Simulation summary

PBEsol on HSE06 geometries gives the As_Si-Mg_Si complex in alpha-quartz SiO2 (charge 0, spin 1/2, about C1 symmetry, nucleus: O with 2 Si at 1.61 to 1.62 Å, 2.62 Å from the atom with the most spin) (remark: HSE06, which gave the structure, may spread the hole too far) an isotropic ¹⁷O hyperfine constant A_iso of -7.53 MHz, a uniaxial hyperfine constant b of the oxygen-17 nucleus (A∥ = a + 2b) of -3.82 MHz, a CQ(¹⁷O) of -4.89 MHz and a spin density integrated over the atom's Voronoi cell of 0.023 electrons.

r2SCAN predicts that an In atom (bonded to 5 O; 3.53 Å from the defect) at interstitial H (charge +1; as a hydroxyl; nearest metals Zn at 2.2 Å, Zn at 2.4 Å, In at 2.5 Å, Ga at 2.7 Å and Ga at 2.8 Å) in amorphous InGaZnO4 (remark: not checked against measurements; a learned potential made the glass; without the cell's charged background, about 0.2 eV higher per unit of positive charge; with the core hole its sign may differ) has an initial-state indium 1s core-electron binding energy minus its mean value in the film without defects of 0.64 eV and a defect-induced initial-state shift in the In 1s binding energy of the same atom of 0.17 eV.

transition-state theory on r2SCAN+rVV10 gives bis(cyclopentadienyl)ruthenium adsorbed on a full inhibitor layer of trimethoxy(propyl)silane (bound by Si(nPr)(OMe)3 → SiC6H15O3* + ½ H2; 1.9 per nm²), less one molecule per cell, on Ru(0001) (clean surface) (1.57 nm² cell) (remark: not checked against measurements; it binds more strongly between the inhibitors; rates may be too high at low temperature; with estimated vibrations) an Arrhenius Ea for molecular desorption at 250 °C of 0.93 eV, a log10 of the pre-exponential factor for molecular desorption in s⁻¹ at 250 °C of 16.3, a log10 of the molecular desorption rate constant in s⁻¹ at 150 °C of 5.2, a log10 of the molecular desorption rate constant in s⁻¹ at 250 °C of 7.4 and a log10 of the molecular desorption rate constant in s⁻¹ at 350 °C of 8.8.

optB88-vdW//rev-vdW-DF2 gives the reaction W((CH3)3CN)2* → W(CH3C(CH2)(CH3)N)((CH3)3CN)* + H* on W(110) (remark: this method puts whole depositions too far uphill; a ligand is bound by another atom than usual) a ΔE_rxn (species adsorbed separately) of -0.46 eV.

PBE0-D3(BJ)//ωB97X-D3(BJ) gives the InH2 + NiPr2 dissociation channel of the isolated InH2(NiPr2) molecule (remark: not checked against measurements) a bond strength (BDE, 0 K) of 2.53 eV.

PBEsol ΔSCF on r2SCAN+rVV10 geometries gives a surface Hf atom (bonded to 6 O and H, and to C of the adsorbate; 1.5 Å below the adsorbate-free surface's top heavy atom) beside intact adsorbed HfCp(NMe2)3 on bare (-111) surface of monoclinic HfO2 (coverage 0.76 per nm²) (remark: its lab check passed, but had no case like this; less sure for a transition metal in a compound) a Hf 4f7/2 CLS relative to the substrate component of -0.02 eV.

r2SCAN+rVV10 gives non-polar orthorhombic (Pbcn) HfO2 with Se on 6.25% of the anion sites (stress-free, Hf32O60Se4 cell) a unit-cell volume per cation site of 37.75 Å³.

r2SCAN+rVV10 gives the reaction Si-CH3 + HF → Si-F + CH4 of one molecule with one Si-CH3 bond in OSG (SiCOH) with one methyl group per Si atom (modeled as Si22C22O33H66) (at one 1.85 Å bond picked for a low transition state, with the attacked Si bonded to 2 O and 2 C, and the leaving C to 3 H and 1 Si at angles of 111°, 111° and 113° to the bond, at the transition state) (remark: the glass is a bond-switching model) a Bader atomic charge Q of the attacked silicon centre of 3.07 e, a net atomic charge of the leaving C from Bader analysis of -0.68 e, a Bader charge q of the F from the incoming molecule of -0.80 e and an atoms-in-molecules (AIM) net charge of the transferred hydrogen of 0.44 e.

r2SCAN gives fcc Ir(100) with a single Al adatom per supercell (118 Å² surface cell) a mean Ir-Al bond length between added atoms and substrate of 2.48 angstrom.

LDA predicts that AlN (wurtzite), Mg content 4.17% and Ge content 4.17% of cation sites (stress-free, one quasi-random Al44Mg2Ge2N48 cell, single domain) (remark: not checked against measurements) has a stiffness tensor element c11 of 385 GPa, a stiffness tensor element c12 of 141 GPa, a stiffness tensor element c13 of 110 GPa, a stiffness tensor element c33 of 362 GPa and a stiffness tensor element c44 of 112 GPa.

r2SCAN+rVV10//rev-vdW-DF2 gives the dissociation of adsorbed SiH2I into adsorbed SiHI and H on Si/Ti-terminated C54 TiSi2(131) (a < b < c setting) (remark: the same calculation in rev-vdW-DF2 missed its lab check; the barrier may be too low, as DFT didn't follow the whole path) a transition-state energy relative to the adsorbed reactant of 0.46 eV.

ωB97M-V//ωB97X-D3(BJ) gives the gas-phase ion-pair formation e⁻ + HfI(NMe2)2 → HfI(NMe2)⁺ + NMe2⁻ + e⁻ (remark: not checked against measurements) a thermodynamic energy threshold E_thr at 0 K of 10.00 eV.